Calculated properties

r²SCAN run on LaP3N6 (space group Pa-3, No. 205) finished: formation enthalpy = -0.9 eV per atom
r²SCAN run on Gd8Si4O19 (space group P1, No. 1) finished: formation enthalpy = -3.5 eV per atom
r²SCAN+U run on VCo2F6 (space group P42/mnm, No. 136) finished: formation enthalpy = -2.6 eV per atom
r²SCAN run on ordered Sn0.75Ge0.25O2 (space group P-421m, No. 113) finished: formation enthalpy = -1.8 eV per atom
r²SCAN run on Ga2Rh3Mg (space group P-3m1, No. 164) finished: formation enthalpy = -0.8 eV per atom
r²SCAN+rVV10 run on Mg18GeSe6S13 (space group P1, No. 1) finished: formation enthalpy = -1.5 eV per atom
r²SCAN run on Pt3Co2Nb10 (space group Pnnm, No. 58) finished: formation enthalpy = -0.3 eV per atom
PBEsol run on Re3HfN6 (space group P63/mcm, No. 193) finished: formation enthalpy = -0.6 eV per atom
r²SCAN+D4 run on LiAgZn2Si2O8H2 (space group P1, No. 1) finished: formation enthalpy = -1.9 eV per atom
r²SCAN run on lithium iridate (space group P21/m, No. 11) finished: formation enthalpy = -1.6 eV per atom
r²SCAN run on ordered Sn0.5Si0.5O2 (space group I41/amd, No. 141) finished: formation enthalpy = -2.3 eV per atom
HSE06 run on HoGa2 (space group P6/mmm) finished: formation enthalpy = -0.7 eV per atom